DFT results

## CaCu5-type NdPt₅
DFT-PBEsol results
density of electronic states g(E) within roughly 0.4 eV on either side of the Fermi level: 1.608 states/eV per atom
spin polarisation of the electronic states near the Fermi level: 61.16 %
maximum atom-resolved spin moment: 3.167 Bohr magnetons